At the PBEsol+U level, CdF₆Hf [R3̄] (at 6 GPa) shows a calculated energy gap of 5.6 eV.